Simulation summary

According to transition-state theory on optB88-vdW//r2SCAN+rVV10 (no better than guessing on published processes), the initial uptake of HfCl4 after the inhibitor bis(dimethylamino)dimethylsilane (100 Pa; a full layer wherever it stays) on pair of bare W(110) and, as its reference, amorphous SiO₂ with 4.1 OH/nm² (under 10 Pa of precursor) (remark: r2SCAN+rVV10 missed its lab check on sticking probabilities; first steps on ideal surfaces, not a film's selectivity; one patch of a glass that a learned potential made; the limits are for a further step that takes 1 s or no time; the slab has a lower form; this approach missed its lab check on selectivity; uptake on SiO2 is rough; uptake on W(110) is rough) has a lower limit of log10 r_uptake(W(110)) − log10 r_uptake(SiO₂) at 150 °C of -9.3, a lower limit of log10 r_uptake(W(110)) − log10 r_uptake(SiO₂) at 250 °C of -10.6, a lower limit of log10 r_uptake(W(110)) − log10 r_uptake(SiO₂) at 350 °C of -11.1, an upper estimate of log10 of the uptake rate on W(110) relative to SiO₂ at 150 °C of -2.5, an upper estimate of log10 of the uptake rate on W(110) relative to SiO₂ at 250 °C of -2.5 and an upper estimate of log10 of the uptake rate on W(110) relative to SiO₂ at 350 °C of -2.2.